Formula & Case & Method & Remark & Most stable charge state over the full E$_{F}$ range of the a-InGaZn$_{4}$O$_{7}$ bandgap [e] \\
\hline
Ga_i near the a-HfO$_{2}$/a-InGaZn$_{4}$O$_{7}$ interface & 6.8 Å into the amorphous InGaZn4O7 from interface 1, bonded to 5 O at charge +3 & TASK & one site in one model; shallow levels aren't counted; includes a wider rearrangement of the stack; the defect moves or rebonds away from this site & 3 \\